crystal  symmetry  method  VB spin splitting [meV]  linear spin-splitting coefficient for holes [eV Å]  CB spin splitting [meV]  spin-splitting coefficient α_CB [eV Å]
Pa2N3Cl  C2/m, no. 12  r2SCAN + SOC  0.00  0.00  0.00  0.00
C15H14BrNO2  P-1, no. 2  r2SCAN + SOC  0.00  0.00  0.00  0.00